DFT results

Crystal; Symmetry; System; Method; Remark; Result
GePt2SiTi2; R3m; neutral Ge vacancy defect, 24-site supercell, all Δμ = 0 relative to the elemental phases; TPSS; doubtful: it includes the strain energy of another functional's geometry; energy of formation 3.85 eV
lithium tantalum niobium oxide (Li2TaNbO6); R3; -; GGA-PBE; -; ΔE_f -2.64 eV atom⁻¹